{"compound": "rhombohedral LuBiO3", "space_group": "R3c", "system": "(11-20) facet", "method": "DFT-r2SCAN", "remark": "perhaps lowered by a distortion", "surface energy per unit area [J/m^2]": 0.97}